rhombohedral Mn2Ni3Ge (No. 166), Al_Ge defect, 1 in 4 by HSE06 -> D(E) averaged from about 0.4 eV below to about 0.4 eV above EF 0.349 states/eV per atom, near-EF spin polarization -23.07 %, total spin moment ms of the cell 39.63 μ_B, maximum site-projected spin moment 4.345 μ_B
trigonal Ag2Cu (No. 164), Cd_Ag defect (site 1 of 3), 1 in 24 by HSE06 -> D(E) averaged from about 0.4 eV below to about 0.4 eV above EF 0.227 states/eV per atom
YbPb (P4/mmm), neutral Pb vacancy, 32-atom cell by r2SCAN (remark: doubtful) -> D(E) averaged from about 0.4 eV below to about 0.4 eV above EF 4.528 states/eV per atom
rhombohedral BaCuZn2 (No. 166) by HSE06 -> D(E) averaged from about 0.4 eV below to about 0.4 eV above EF 0.529 states/eV per atom
tetragonal CaPtIn5 (No. 123) by r2SCAN -> D(E) averaged from about 0.4 eV below to about 0.4 eV above EF 0.320 states/eV per atom
monoclinic TiMo3STe7 (No. 6) by LDA -> D(E) averaged from about 0.4 eV below to about 0.4 eV above EF 0.477 states/eV per atom
trigonal La3CuAl3Si2 (No. 157), Sb_Si defect, 1 in 6 by HSE06 -> D(E) averaged from about 0.4 eV below to about 0.4 eV above EF 0.336 states/eV per atom
tetragonal Zr2TiNbN4 (No. 99), neutral V_Ti defect, 32-atom cell by r2SCAN+SOC -> D(E) averaged from about 0.4 eV below to about 0.4 eV above EF 0.365 states/eV per atom
hexagonal TiNi2Al (No. 194), neutral Ni_Ti defect, 32-atom cell by HISS -> D(E) averaged from about 0.4 eV below to about 0.4 eV above EF 0.438 states/eV per atom
hexagonal Ta2Mo5C3N4 (No. 187), P_C defect (next to 3 Mo and 3 Ta), 16.7% P by PBEsol -> D(E) averaged from about 0.4 eV below to about 0.4 eV above EF 0.440 states/eV per atom
Mo2SiGe3 (Cm), neutral Mo vacancy (next to 8 Ge and 2 Si), 36-atom cell by HSE06 -> D(E) averaged from about 0.4 eV below to about 0.4 eV above EF 0.117 states/eV per atom
tetragonal CdSn3Se4 (No. 123), Bi_Sn defect (site 2 of 2), 1 in 12 by AM05 -> D(E) averaged from about 0.4 eV below to about 0.4 eV above EF 0.170 states/eV per atom
TaW8 (I4/mmm) by r2SCAN+D3(BJ)-ATM (remark: doubtful) -> D(E) averaged from about 0.4 eV below to about 0.4 eV above EF 0.414 states/eV per atom
monoclinic ordered MnSi0.5Ge0.5 (No. 4) by HSE06 -> D(E) averaged from about 0.4 eV below to about 0.4 eV above EF 0.304 states/eV per atom, near-EF spin polarization -18.63 %, maximum site-projected spin moment 2.792 μ_B
cubic ZrZn3 (No. 221), Ta_Zr defect, 1 in 8 by r2SCAN+SOC -> D(E) averaged from about 0.4 eV below to about 0.4 eV above EF 0.575 states/eV per atom
rhombohedral Nb6Zn7 (No. 166), In_Zn defect (6-fold site), 1 in 28 by WC -> D(E) averaged from about 0.4 eV below to about 0.4 eV above EF 0.666 states/eV per atom
orthorhombic La2Cu2O5 (No. 55) by optB88-vdW -> D(E) averaged from about 0.4 eV below to about 0.4 eV above EF 0.241 states/eV per atom
NiAs-type ScTe (No. 194), W_Sc defect, 1 in 24 by WC -> D(E) averaged from about 0.4 eV below to about 0.4 eV above EF 0.822 states/eV per atom
tetragonal Mg4Pd3In (No. 123), Al_Mg defect, 1 in 16 by PBEsol -> D(E) averaged from about 0.4 eV below to about 0.4 eV above EF 0.334 states/eV per atom
monoclinic PtPd2Ni5Ge8 (No. 6), Ru_Pd defect (next to 6 Ge, 2 Ni and 2 Pt), 1 in 4 by r2SCAN -> D(E) averaged from about 0.4 eV below to about 0.4 eV above EF 0.299 states/eV per atom
tetragonal Co5Pd3 (No. 139), neutral Co_Pd defect (next to 10 Co and 2 Pd), 32-atom cell by optB86b-vdW -> D(E) averaged from about 0.4 eV below to about 0.4 eV above EF 1.159 states/eV per atom, near-EF spin polarization -70.12 %, total spin moment ms of the cell 40.06 μ_B, maximum site-projected spin moment 1.795 μ_B
monoclinic La6NO5 (No. 12) by PBEsol -> D(E) averaged from about 0.4 eV below to about 0.4 eV above EF 0.426 states/eV per atom
cubic HfGe (No. 225) by LDA -> D(E) averaged from about 0.4 eV below to about 0.4 eV above EF 0.274 states/eV per atom
Ti3Pd5 (P4/mmm) by HSE12s -> D(E) averaged from about 0.4 eV below to about 0.4 eV above EF 0.502 states/eV per atom
trigonal Sr3Mn2FeO9 (No. 156) by HSE06 -> D(E) averaged from about 0.4 eV below to about 0.4 eV above EF 0.138 states/eV per atom, near-EF spin polarization 84.79 %, maximum site-projected spin moment 3.580 μ_B
cubic Ti6Pt7Al16 (No. 225), Ga_Al defect (13-fold site), 1 in 16 by HISS -> D(E) averaged from about 0.4 eV below to about 0.4 eV above EF 0.214 states/eV per atom
tetragonal Sr2Rh4CuSb3 (No. 115), neutral H_i defect, 30-atom cell by HSE06 -> D(E) averaged from about 0.4 eV below to about 0.4 eV above EF 0.478 states/eV per atom
trigonal La3PSe2 (No. 164), neutral N_i defect, 24-atom cell by PBEsol -> D(E) averaged from about 0.4 eV below to about 0.4 eV above EF 0.322 states/eV per atom
tetragonal MgRu2Ge2 (No. 139) by r2SCAN -> D(E) averaged from about 0.4 eV below to about 0.4 eV above EF 0.340 states/eV per atom
trigonal NbTi2Si3C6 (No. 156) by r2SCAN -> D(E) averaged from about 0.4 eV below to about 0.4 eV above EF 0.248 states/eV per atom
tetragonal ZrPt5Sb (No. 123), Ta_Zr defect, 1 in 4 by HISS -> D(E) averaged from about 0.4 eV below to about 0.4 eV above EF 0.404 states/eV per atom
Mg2RhAl3 (R-3m) by r2SCAN+rVV10 -> D(E) averaged from about 0.4 eV below to about 0.4 eV above EF 0.338 states/eV per atom